Simulation summary

amorphous In-Ga-Zn oxide (In:Ga:Zn = 4:1:1), In atom (with a share of the trapped electrons; neighbours O at 2.10, 2.16, 2.23 and 2.34 Å; nearest metal In at 2.74 Å; 4.59 Å from the defect) at interstitial H (charge -1; as a hydroxyl; nearest metals Ga at 2.5 Å, In at 2.6 Å, In at 2.7 Å, Ga at 2.8 Å and In at 3.1 Å)
functional: r2SCAN meta-GGA
remark: such values missed their lab check, which had only other elements; a learned potential made the glass; metals trap two of the electrons, and in HSE06 such forms are almost never as stable as charge +1; includes a lasting rearrangement of the glass; the sign means little, as η is near 1
¹¹⁵In C_Q: 263 MHz
asymmetry parameter of the nuclear quadrupole interaction: 0.96

amorphous InGaZnO4 of low density (5.53 g/cm³), In atom (bonded to 6 O at 2.09 to 2.47 Å), defect-free, quenched sample 2
functional: HSE06 on r²SCAN geometries
remark: such values missed their lab check, which had only other elements; a learned potential made the glass
¹¹⁵In C_Q: 243 MHz

amorphous indium gallium zinc oxide with an atomic ratio of In:Ga:Zn = 3:1:2, In atom (bonded to 6 O; 3.38 Å from the defect) at interstitial H (charge +1; as a hydroxyl; nearest metals In at 2.6 Å, In at 2.7 Å, In at 2.8 Å, Ga at 2.8 Å and In at 2.9 Å)
functional: HSE06 on r²SCAN geometries
remark: such values missed their lab check, which had only other elements; a learned potential made the glass
¹¹⁵In C_Q: -275 MHz

amorphous indium zinc oxide with an atomic In:Zn ratio of 2:1, In atom (bonded to 5 O; 3.00 Å from the defect) at an O vacancy (charge 0; the missing O was bonded to 3 In and 1 Zn; nearest metals In at 1.7 Å, Zn at 1.8 Å, In at 2.2 Å, In at 3.0 Å and In at 3.3 Å)
functional: LAK on r²SCAN geometries
remark: such values missed their lab check, which had only other elements; a learned potential made the glass; it may ionize in a larger cell
¹¹⁵In C_Q: -330 MHz

amorphous In2O3 (a-In2O3), In atom (bonded to 5 O at 2.08 to 2.26 Å), defect-free, quenched sample 2
functional: LAK on r²SCAN geometries
remark: such values missed their lab check, which had only other elements; a learned potential made the glass
¹¹⁵In C_Q: -117 MHz

amorphous indium gallium zinc oxide with an atomic ratio of In:Ga:Zn = 2:2:1, In atom (bonded to 6 O; 3.35 Å from the defect) at interstitial H (charge -1; as a hydroxyl; nearest metals Ga at 2.3 Å, Ga at 2.8 Å, In at 2.9 Å, Zn at 2.9 Å and In at 3.3 Å)
functional: r2SCAN meta-GGA
remark: such values missed their lab check, which had only other elements; a learned potential made the glass; metals trap two of the electrons, and in HSE06 such forms are almost never as stable as charge +1; includes a lasting rearrangement of the glass
¹¹⁵In C_Q: 278 MHz
asymmetry parameter of the nuclear quadrupole interaction: 0.01

amorphous indium gallium oxide with an atomic In:Ga ratio of 1:1, In atom (bonded to 6 O at 2.06 to 2.30 Å), defect-free, quenched sample 2
functional: LAK on r²SCAN geometries
remark: such values missed their lab check, which had only other elements; a learned potential made the glass
¹¹⁵In C_Q: -204 MHz

amorphous In-Ga-Zn oxide (In:Ga:Zn = 4:2:3), In atom (bonded to 6 O; 3.21 Å from the defect) at interstitial H (charge -1; as H on metal; nearest metals Zn at 1.7 Å, In at 2.0 Å, Zn at 2.4 Å, Ga at 3.2 Å and In at 3.2 Å)
functional: LAK on r²SCAN geometries
remark: such values missed their lab check, which had only other elements; a learned potential made the glass; usually not the lowest form at this charge
¹¹⁵In C_Q: -152 MHz

amorphous In-Ga-Zn oxide (In:Ga:Zn = 2:1:2), In atom (bonded to 6 O; 2.84 Å from the defect) at interstitial H (charge -1; as a hydroxyl; nearest metals Zn at 2.3 Å, In at 2.5 Å, Zn at 2.5 Å, In at 2.6 Å and Ga at 2.7 Å)
functional: HSE06 on r²SCAN geometries
remark: such values missed their lab check, which had only other elements; a learned potential made the glass; it may ionize in a larger cell; metals trap two of the electrons, and in HSE06 such forms are almost never as stable as charge +1; includes a lasting rearrangement of the glass
¹¹⁵In C_Q: 162 MHz

amorphous In-Ga-Zn oxide (In:Ga:Zn = 3:1:1), In atom (bonded to 5 O and 1 H; to 6 O without the defect; 2.15 Å from the defect) at an O vacancy holding one H (charge -1; as H on metal; the missing O was bonded to 2 In and 1 Ga; nearest metals Ga at 1.9 Å, In at 2.2 Å, In at 2.5 Å, In at 3.5 Å and In at 3.7 Å)
functional: LAK on r²SCAN geometries
remark: such values missed their lab check, which had only other elements; a learned potential made the glass; it may ionize in a larger cell; metals trap two of the electrons, and in HSE06 such forms are almost never as stable as charge +1
¹¹⁵In C_Q: 251 MHz

amorphous In-Ga-Zn oxide (In:Ga:Zn = 2:1:1), In atom (bonded to 5 O; 2.53 Å from the defect) at an O vacancy holding one H (charge -1; as H on metal; the missing O was bonded to 2 In and 2 Zn; nearest metals Zn at 1.5 Å, In at 2.1 Å, In at 2.2 Å, Zn at 2.4 Å and In at 3.4 Å)
functional: LAK on r²SCAN geometries
remark: such values missed their lab check, which had only other elements; a learned potential made the glass; it may ionize in a larger cell; metals trap two of the electrons, and in HSE06 such forms are almost never as stable as charge +1
¹¹⁵In C_Q: -196 MHz

amorphous In-Ga-Zn oxide (In:Ga:Zn = 10:1:1), In atom (bonded to 6 O at 2.11 to 2.28 Å), defect-free, quenched sample 3
functional: LAK on r²SCAN geometries
remark: such values missed their lab check, which had only other elements; a learned potential made the glass
¹¹⁵In C_Q: 69 MHz